{"compound": "francium potassium iodide FrK2I3", "space_group": "P-3m1", "method": "r2SCAN+rVV10", "conduction-band density-of-states effective mass [m₀]": 0.35, "Nc at 300 K [per cm³]": 5.3e+18, "energy separation to the next conduction band [eV]": 1.22, "hole effective mass mh* [m₀]": 2.8, "hole density-of-states effective mass [m₀]": 3.0, "effective DOS Nv (T = 300 K) [per cm³]": 1.3e+20}